DFT results

compound	symmetry	case	method	remark	result
clean AlN(10-10) slab	-	C atom (bonded to H and 2 C; C-C 1.38 to 1.39 Å; one of 2 alike) of intact adsorbed pyridine, adsorbed at an areal density of 1.08/nm²	r2SCAN ΔSCF on r2SCAN+rVV10 geometries	its lab check passed, but had no case like this; less sure, as electrons probably drifted into a level that the hole pulls down	C 1s binding energy (referenced to the vacuum level of the adsorbate-free surface, calibrated to one measured line) 290.93 eV
wurtzite Al₀.₆₇Sc₀.₃₃N(0001) thin-film capacitor with its top and bottom Ir(111) electrodes shorted together	-	8 cation planes thick, ordered alloy with zigzag chains of the rarer cation, fcc Ir strained to fit the film, abrupt single-domain model, at the interface that the polarization points toward	r2SCAN+rVV10	not checked against measurements	2D density of Al(film)···Ir(electrode) close contacts 14.5 per nm²; d_min(Al_film–Ir_electrode) 2.55 Å; avg. contact length, film Al to electrode Ir 2.77 Å; 2D density of Sc(film)···Ir(electrode) close contacts 14.5 per nm²; d_min(Sc_film–Ir_electrode) 2.66 Å; avg. contact length, film Sc to electrode Ir 3.20 Å
bare C54-TiSi2(001)	-	surface Ti atom (bonded to 8 Si, and to N of the adsorbate; level with the adsorbate-free surface's top heavy atom) beside intact adsorbed N2H4, coverage 0.64 per nm²	PBEsol ΔSCF on r2SCAN+rVV10 geometries	its lab check passed, but had no case like this; the thin slab distorts; the surface is metastable, as it has a lower form	Ti 2p3/2 BE shift from the substrate signal 0.59 eV
a-InGaZnO₄ (6.9 OH/nm²)	-	reaction MoO2Cl2 → MoO2Cl* + Cl* at a full inhibitor layer of butanethiol (bound by BuSH + OH* → C4H9S* + H2O; 5.2 per nm²), less one molecule per cell,, 1.16 nm² surface unit cell	optB88-vdW//r2SCAN+rVV10	not checked against measurements; one patch of a glass that a learned potential made; the slab has a lower form; the top may be a constrained point on the way into the layer	transition-state energy relative to the separated reactants -0.61 eV
clean NiAl(110) slab	-	surface Al atom (bonded to 6 Ni and 4 Al, and to Cl of the adsorbate; level with the adsorbate-free surface's top heavy atom) beside reacted Si2Cl6 (split into Cl5Si2 (on Ni) and Cl (on Al and Ni)), adsorbed at an areal density of 1.08/nm²	r2SCAN on r2SCAN+rVV10 geometries	other products may be lower	atoms-in-molecules (AIM) charge on Al in the ground state 1.77 e; final-state partial charge on Al from Bader analysis, including the charge of the core hole 0.32 e
step Hf(HN(CH₃)₂)(NH)* → Hf(NH)* + HN(CH₃)₂* on the Hf/N-terminated HfN(100) surface	-	-	harmonic transition-state theory on rev-vdW-DF2	this method missed its lab check on barriers; the program warned about an electronic state	log₁₀ of the forward rate constant k_f (s⁻¹) at 200 °C 4.1; log₁₀ of the forward rate constant k_f (s⁻¹) at 300 °C 5.6; log₁₀ of the forward rate constant k_f (s⁻¹) at 400 °C 6.7; log10(k_rev/s⁻¹) at 300 °C, per site at unit coverages 6.9
the gas-phase dissociative electron attachment e⁻ + Ti(OMe)2 → Ti(OMe) + OCH3⁻	-	-	r2SCAN-D4//ωB97X-D3(BJ)	not checked against measurements; a ground state's spin is unsure	0 K thermochemical threshold energy 3.45 eV
a-TiO₂ (4.1 OH/nm²)	-	reaction O-H* + Hf(MeCp)2Me(OMe) → O-Hf(MeCp)2(OMe)* + CH4 (Hf(MeCp)2Me(OMe) = methoxo(methyl)bis(methylcyclopentadienyl)hafnium), 1.46 nm² surface unit cell	r2SCAN+rVV10	one patch of a glass that a learned potential made	Hf-O distance of the bond formed in the reaction, in the product geometry 1.99 Å
RP Ca₃Hf₂O₇	-	(001) film at +2% biaxial strain, space group Cmc21, the ideal Ruddlesden-Popper cell's axes a ≤ b	r2SCAN+rVV10	not checked against measurements	site-averaged Hf polar displacement δ_a 0.043 Å; mean Hf polar displacement along the b axis 0.043 Å; mean polar displacement Δ_Hf along c 0.000 Å; ionic polarization calculated from formal charges 14.1 μC/cm2
InMe3 adsorbed on bare Si(100), with buckled dimers (p(2×2))	-	coverage 0.85 per nm², reacted: split into InCH3 (on Si) and 2 × CH3 (on Si), 2 In-C bonds opened	r2SCAN+rVV10	this method missed its lab check; other products may be lower	ΔE_ads, reactive, from the gas phase (exothermic < 0) -5.04 eV
gaseous pyrazine	-	-	CCSD(T)//ωB97X-D3(BJ)	-	first vertical ionization energy 9.68 eV; IE_ad 9.31 eV
Si dangling bond (backed by one Ge, one O and one Si) near the interface of HfO₂/SiO₂ on Si₀.₇₅Ge₀.₂₅(001) strained to Si	-	0.6 Å into the Si0.75Ge0.25 from interface 1, the upper (001) face of Si0.75Ge0.25 against SiO2, total charge 0, reaction: Si-H → bare Si + H in a nearby bond	HSE06 + transition-state theory with a kT/h prefactor	one path at one site in one model; this method missed its lab check	decadic logarithm of the forward rate constant in 1/s, corrected for zero-point energy, at 125 °C -26.6; decadic logarithm of the forward rate constant in 1/s, corrected for zero-point energy, at 400 °C -10.2; common logarithm of the zero-point-corrected back-reaction rate in s⁻¹ at 125 °C 2.9; common logarithm of the zero-point-corrected back-reaction rate in s⁻¹ at 400 °C 7.2
Al(CH3)2Cp adsorbed on Al/Ir-terminated IrAl(110)	-	-	detailed balance with unit sticking on RPBE//rev-vdW-DF2	the same calculation in rev-vdW-DF2 missed its lab check on binding energies	log10 of the rate constant for desorption in s⁻¹ at 200 °C 8.8; log10 of the rate constant for desorption in s⁻¹ at 300 °C 11.0; log10 of the rate constant for desorption in s⁻¹ at 400 °C 12.4
dimerized Ge(100)-(2×1) with one terminal Ge-H bond per dimer atom	-	etch step (*Ge)GeF3 + HF(g) + HF(g) → *GeH + GeF4(g) + HF(g) (HF breaking the last Ge-Ge back bond, with a second HF as the proton's relay; once the site has reacted with 2 HF), 1.28 nm² supercell	HSE06-D3(BJ)//r2SCAN+rVV10	r2SCAN+rVV10 missed its lab check on barriers; a barrierless path may exist; other bonds change too; the products lie above the transition state; the saddle covers only part of the step	E(TS) − E(adsorbed reactants) 1.82 eV; transition-state energy relative to the separated reactants 1.16 eV
O-site F in amorphous Ga-Zn mixed oxide ([Ga]:[Zn] = 5:1)	-	Ga–O bond distances of 1.83, 1.86 and 1.93 Å at this oxygen site before the defect is introduced	HSE06 (relaxed in HSE06)	a learned potential made the glass; not checked against measurements; one site in one model; the ion has left its site, so it's more like an interstitial near a neutral vacancy	(+1/-1) transition level below the conduction band -0.14 eV
HfO2	Pca21	vacancy of O, charge -1, spin 1/2, on the O site with 4 Hf at a mean 2.18 Å, about C1 symmetry, nucleus: O with 3 Hf at 2.02 to 2.17 Å, 5.5 Å from the atom with the most spin	r2SCAN on HSE06 geometries	the electron may be partly the host's own	oxygen-17 quadrupole coupling constant (QCC) 1.58 MHz; ∫(ρ↑ − ρ↓) dV over the atom's Voronoi cell 0.007 electrons